monoclinic BaSI in C2/m / r2SCAN+rVV10 / a-axis hole mass mh,a 0.63 m_0 / hole effective mass along the b axis 1.4 m_0